The reaction [C4H10O3Si]H* + HfCp(NMe2)3 → [C4H10O3Si]Hf(C5H5)(NMe2)2* + HNMe2 (HfCp(NMe2)3 = (cyclopentadienyl)tris(dimethylamido)hafnium) at a full inhibitor layer of butyltrihydroxysilane (bound by Si(nBu)(OH)3 + NH2* → SiC4H11O3* + NH3; 3.4 per nm²), less one molecule per cell, on NH2/NH-terminated amorphous Si3N4 (4.3 NH2/nm², 4.3 NH/nm²) (1.16 nm² surface unit cell, gas-phase pressure of 10 Pa) was studied in transition-state theory on ωB97M-V//r²SCAN+rVV10 (remark: not checked against measurements; its edge-sharing tetrahedra may be unusually reactive; one patch of a glass that a learned potential made; the reference layer relaxed to a lower form; the slab has a lower form; with estimated vibrations), where its log10 of the net rate per site in s⁻¹, ignoring competing reactions (150 °C) equals 4.1, its log10 of the net rate per site in s⁻¹, ignoring competing reactions (250 °C) equals 4.1 and its log10 of the net rate per site in s⁻¹, ignoring competing reactions (350 °C) equals 4.0. CF3C(O)CO_ads on rhodium (211) was studied in optB88-vdW//rev-vdW-DF2 (remark: the same calculation in rev-vdW-DF2 missed its lab check), where its formation energy (against H2O(g), CH4(g), HF(g) and H2(g)) equals 4.92 eV. Within RPBE on r²SCAN+rVV10 geometries, single Ru atom on freestanding pristine hexagonal bilayer SiO2 (remark: not checked against measurements) is found to have a barrier to pass through the sheet from where it lands of 0.41 eV. Within DFT-r2SCAN, interstitial F in a non-crystalline In-Ga-Zn mixed oxide (In:Ga:Zn = 5:1:6 by moles of metal) (site of a twofold-coordinated fluoride anion at charge -1, F–Zn and F–In distances of 1.99 and 2.06 Å respectively, Fermi energy at the conduction band edge, with respect to ½F2) (remark: a learned potential made the glass; not checked against measurements; one site in one model) is found to have a formation energy (charge -1) of -2.88 eV. A Ga atom (with a share of the trapped electrons; neighbours O at 1.86, 1.89 and 1.94 Å; nearest metal In at 2.69 Å; 1.48 Å from the defect) at an O vacancy holding one H (charge -1; as H on metal; the missing O was bonded to 1 In, 1 Ga and 2 Zn; nearest metals Ga at 1.5 Å, In at 1.9 Å, Zn at 2.2 Å, In at 3.0 Å and In at 3.6 Å) in amorphous In-Ga-Zn oxide (In:Ga:Zn = 2:1:2) was studied in r²SCAN ΔSCF (remark: not checked against measurements; a learned potential made the glass; metals trap two of the electrons, and in HSE06 such forms are almost never as stable as charge +1; without the cell's charged background, about 0.2 eV higher per unit of positive charge), where its core-level Ga 2p binding-energy shift (relative to its element's mean in the defect-free film) equals -0.47 eV. cyclo[CH(SiI)CHCHCHCH] adsorbed on Si-terminated tetragonal MoSi2(112) was studied in rev-vdW-DF2, where its longest C-C bond length within the adsorbate equals 1.57 Å. a free-standing (100) film of 8 cation layers cut from tetragonal (P42/nmc) ZrO2 (indexed on a 3.6 × 3.6 × 5.2 Å cell, with 1 × (3 O replaced by 2 N) on each face per 37 Å² cell) was studied in r²SCAN+rVV10 (remark: not checked against measurements; it may have no barrier to the lower form; only metastable), where its mean bond length of O bound to 2 cations (at the surface) equals 2.04 Å, its mean Bader charge of O bound to 2 cations (at the surface) equals -1.35 e, its mean bond length of O bound to 3 cations (at the surface) equals 2.13 Å and its mean Bader charge of O bound to 3 cations (at the surface) equals -1.33 e. Within HSE06 on r²SCAN geometries, an added Cu atom in a-LaAlO3 (E_F = E_CBM − E_g/2) (remark: not checked against measurements; a learned potential made the glass) is found to have a most stable charge state of 1 e. Within DFT-HSE06, H on S's site in free-standing monolayer GaS (remark: a lower bound, as the guest's own compounds aren't counted; not checked against measurements) is found to have a formation energy when neutral (Ga-rich, with H from H2 gas) of 1.89 eV and a formation energy when neutral (S-rich, with H from H2 gas) of 3.44 eV. Within DFT-HSE06, As migration by the interstitial mechanism in α-quartz GeO2 (P3121) (path: the lowest for long-range travel along one line, charge +3) (remark: a rival form or path lies close; not checked against measurements) is found to have a migration volume (positive if pressure raises the barrier) of -3.5 Å³, a slope of the migration barrier with tensile biaxial strain in the (001) plane of 11 meV/%, a slope of the migration barrier with tensile strain under uniaxial stress along [100] (minimum over orientations) of -10 meV/% and a slope of the migration barrier with tensile strain under uniaxial stress along [100] (maximum over orientations) of 30 meV/%. the reaction Ru(tmm)(CO)2* → Ru(tmm)(CO)* + CO* on Ru(10-11) (tmm: trimethylenemethane) was studied in rev-vdW-DF2 (remark: this method puts whole depositions too far uphill), where its reaction energy (each species adsorbed separately) equals -0.38 eV. Within RPBE//rev-vdW-DF2, Mo(OH) adsorbed on Mo(321) (remark: the same calculation in rev-vdW-DF2 missed its lab check; some starts fell apart, so it may be short-lived) is found to have a formation energy (against Mo(s), H2O(g) and H2(g)) of -0.64 eV. Within r²SCAN+rVV10 with HSE06 band edges + a hydrogenic model with r²SCAN's band mass, Te_Sb in cubic gallium antimonide (remark: an unsure finite-size correction; spin-orbit coupling matters here, and is left out; this method missed its lab check) is found to have a transition level above valence band (+1/0) of 0.88 eV and a transition level below conduction band (+1/0) of 0.00 eV. Within r²SCAN ΔSCF on r²SCAN+rVV10 geometries, a surface Si atom (bonded to 3 Si, and to Si of the adsorbate; level with the adsorbate-free surface's top heavy atom) beside the adsorbed product of the step Si-H* + SiCl4 → Si-SiCl3* + HCl on Si(100)-(2×1), with one H on each dimer atom (coverage 0.85 per nm²) (remark: its lab check passed, but had no case like this; the product may have lower forms) is found to have a core-level Si 2p3/2 binding energy (from the vacuum level of the adsorbate-free surface, calibrated to one measured line) of 104.06 eV, a core-level Si 2p3/2 binding-energy shift (relative to the substrate's own line) of 0.21 eV, an initial-state part of the Si 2p3/2 shift (relative to the substrate's own line) of 0.10 eV and a final-state (screening) part of the Si 2p3/2 shift (relative to the substrate's own line) of 0.11 eV. Within r²SCAN+rVV10, non-polar orthorhombic (Pbcn) HfO2 with Y on 6.25% of the cation sites, compensating vacancies on 1.56% of the O sites and uncompensated vacancies on 3.12% of the O sites (fully relaxed, single Hf30Y2O61 SQS) (remark: not checked against measurements; an electronic state is unsure) is found to have an energy relative to the polar Pca21 phase of 93.0 meV per formula unit. Within HSE06 (partly with r²SCAN force constants) + T-matrix and Boltzmann transport, W_i in zincblende Ge0.5Si0.5 (modeled as ordered, uncharged defects at 1E20/cm³) (remark: the same calculation in r2SCAN missed its lab check; from a small supercell, whose images affect the defect strongly; the real, disordered material conducts heat much less well) is found to have a mean phonon-defect scattering rate from the force-constant change alone (0.5 THz) of 0.0090 ns⁻¹, a mean phonon-defect scattering rate from the force-constant change alone (1 THz) of 0.18 ns⁻¹, a mean phonon-defect scattering rate from the force-constant change alone (1.5 THz) of 1.4 ns⁻¹, a mean phonon-defect scattering rate from the force-constant change alone (2 THz) of 14 ns⁻¹, a mean phonon-defect scattering rate from the force-constant change alone (3 THz) of 120 ns⁻¹ and a mean phonon-defect scattering rate from the force-constant change alone (4 THz) of 120 ns⁻¹.